Computed values

At the SevenNet-l3i5 (machine-learned potential) level, BeZn2Se2Te in No. 156 shows an energy of formation of -0.6 eV per atom.
According to HSE06, ScGeNO2 in Imma has an energy of formation of -1.8 eV per atom.
At the r2SCAN level, Pt2VNiGe2 in P-4m2 (remark: doubtful) shows an energy of formation of -0.3 eV per atom.
According to MACE-MPA-0 (machine-learned potential), AgAuSrO2 in C2/c has an energy of formation of -1.3 eV per atom.
According to PBEsol, BaBi4O6Br2 in No. 139 (remark: doubtful: it includes the strain energy of another functional's geometry) has an energy of formation of -1.4 eV per atom.
According to rev-vdW-DF2, CaCu4P2 in P42/mnm (remark: doubtful: it includes the strain energy of another functional's geometry) has an energy of formation of -0.5 eV per atom.
According to LDA, MoAl5 in No. 150 (remark: doubtful: it includes the strain energy of another functional's geometry) has an energy of formation of -0.2 eV per atom.
At the rVV10 level, C12H16CdN2O8 in C2/m shows an energy of formation of -0.6 eV per atom.
According to PET-OMat-S (machine-learned potential), TiNiGe in No. 187 has an energy of formation of -0.6 eV per atom.
At the vdW-DF2 level, SiGeO4 in No. 82 shows an energy of formation of -2.3 eV per atom.
According to MACE-MPA-0 (machine-learned potential), Sr12Ag2InGa in Cmmm has an energy of formation of -0.2 eV per atom.
According to LDA, LaIrGa5 in No. 123 (remark: doubtful: it includes the strain energy of another functional's geometry) has an energy of formation of -0.6 eV per atom.
According to PBEsol, Al4N3P in No. 8 has an energy of formation of -1.0 eV per atom.
At the PBEsol level, Cr3SiP in Cmcm shows an energy of formation of -0.1 eV per atom.
At the HSE06 level, CsRb2I3Br6 in No. 12 shows an energy of formation of -1.1 eV per atom.
According to SevenNet-0 (machine-learned potential), Ta3CoNi2Si3 in No. 156 has an energy of formation of -0.2 eV per atom.